DFT results

Within HSE06 on r²SCAN geometries, a Ga atom (bonded to 4 O; 3.52 Å from the defect) at an O vacancy (charge +2; the missing O was bonded to 1 Ga and 3 Zn; nearest metals Zn at 2.1 Å, Zn at 2.1 Å, Ga at 2.1 Å, Zn at 2.3 Å and Ga at 3.1 Å) in InGaZnO4 in the amorphous phase (remark: such values missed their lab check; a learned potential made the glass) is found to have a ⁷¹Ga quadrupolar coupling constant C_Q of 17.0 MHz.